PdAg3(0001) slab in P63/mmc, hexagonal, 11.6-Å-thick slab by DFT (PBEsol) -> surface energy γ 1.1 J m⁻²
Cu4MnTe4(001) slab in I-42m, tetragonal, 17.7-Å-thick slab by DFT (PBEsol) -> surface energy γ 0.6 J m⁻²